AgIn2 in P-3m1
functional: DFT (PBE)
formation energy: 0.01 eV/atom

Hg3Cd2SeTe4 in Cm
functional: PET-OMat-S (machine-learned potential)
bulk modulus: 34 GPa

PtTe, (10-10) thin film, about 7 Å thick, with S for the outermost Te
functional: DFT (PBEsol)
work function: 5.54 eV

hexagonal titanium monoarsenide in P63/mmc, Ge on the As site (Ge_As) (site 1 of 2), 1 in 16
functional: LAK
density of states within about 0.4 eV of the Fermi level: 0.528 states/eV per atom